Calculated properties

gas-phase reaction RhCp(vtms)(CO) → RhCp(CO) + SiMe3(vinyl), vtms: vinyltrimethylsilane; PBE0-D3(BJ); shortest Rh-C separation between the reactant's central atom and its leaving ligand: 2.115 angstrom; longest Rh-C contact to the leaving ligand before dissociation, in the reactant: 2.151 angstrom; total bond order to the leaving ligand (Wiberg-Mayer analysis): 1.02; Bader fragment charge of the leaving ligand before dissociation: -0.12 e; electronic bond dissociation energy without fragment relaxation: 274 kJ mol⁻¹
gas-phase reaction Rh(MeCp)(cod) → Rh(cod) + MeCp, cod: 1,5-cyclooctadiene; PBE0-D3(BJ); shortest Rh-C separation between the reactant's central atom and its leaving ligand: 2.196 angstrom; longest Rh-C contact to the leaving ligand before dissociation, in the reactant: 2.271 angstrom; total bond order to the leaving ligand (Wiberg-Mayer analysis): 1.06; Bader fragment charge of the leaving ligand before dissociation: -0.25 e; electronic bond dissociation energy without fragment relaxation: 417 kJ mol⁻¹